With rev-vdW-DF2, we obtain for the reaction Ti(CH3CH(CH3)O)* → Ti(CH3CH(CH2)O)* + H* on Si/Ti-terminated C54-TiSi2(131) (axes a < b < c) (remark: the barrier may be too low, as DFT didn't follow the whole path) a C-H distance in the transition state (breaking bond) of 1.49 Å, a magnitude of the transition state's imaginary frequency (rigid slab) of 1126 cm-1, a net Bader charge on the adsorbate in the transition state of 0.22 e and a zero-point correction to the forward barrier of -0.17 eV.
Calculations on the elementary step cyclo[CH2CH2CH2CH2CH2CH2]* → cyclo[CH2CH2CH2CH2CH2CH]* + H* on the Ir(100) surface with rev-vdW-DF2 yield a C-H distance in the transition state (breaking bond) of 1.52 Å, a magnitude of the transition state's imaginary frequency (rigid slab) of 839 cm-1, a net Bader charge on the adsorbate in the transition state of 0.09 e and a zero-point correction to the forward barrier of -0.09 eV.
Calculations on the reaction Rh(EtCp)(chd)* → Rh(cyclo[C(CHCH3)CHCHCHCH])(chd)* + H* on Rh(211) precovered with 7.9 O per nm² (1.78 nm² cell, chd: 1,3-cyclohexadiene) with rev-vdW-DF2 (remark: the layer rearranges into a higher form than its reference, and a lower one may exist) yield a C-H distance in the transition state (breaking bond) of 1.49 Å, a magnitude of the transition state's imaginary frequency (rigid slab) of 917 cm-1, a net Bader charge on the adsorbate in the transition state of 0.53 e and a zero-point correction to the forward barrier of -0.15 eV.
With rev-vdW-DF2, we obtain for the bond-breaking step CH3CH2I* → CH2CH2I* + H* on iodine-precovered ruthenium (0001), 4.9 I nm⁻² (surface cell area 1.02 nm²) a C-H distance in the transition state (breaking bond) of 1.61 Å, a magnitude of the transition state's imaginary frequency (rigid slab) of 792 cm-1, a net Bader charge on the adsorbate in the transition state of -0.13 e and a zero-point correction to the forward barrier of -0.18 eV.